With PBEsol, we obtain for Mn3GeC (Pm-3m, no. 221) a lattice constant a of 3.743 Å.
With r2SCAN, we obtain for Cr4Ru (I4/m) a lattice constant a of 6.437 Å, a lattice constant c of 2.856 Å, a density of 8.673 g/cm³, a mean distance to the nearest neighbour of 2.464 Å and a shortest distance between two atoms of 2.442 Å.
Calculations on TaRuCoPt (Pmmm) with PBEsol yield a lattice constant a of 3.724 Å, a lattice constant b of 3.765 Å and a lattice constant c of 3.920 Å.
Calculations on P substituting for As (6-fold site) in BaAs2O6 (C2/c) (1 in 8) with r2SCAN yield a lattice constant a of 7.331 Å, a lattice constant b of 17.73 Å, a lattice constant c of 4.925 Å, a mean distance from the doped site to its 6 nearest neighbours of 1.731 Å and a change in volume per atom of -1.665 %.